Calculations on orthorhombic perovskite HfO$_{3}$Sr (Pnma, no. 62) with DFT (LDA) yield a static dielectric constant (at 0 K) of 27.8.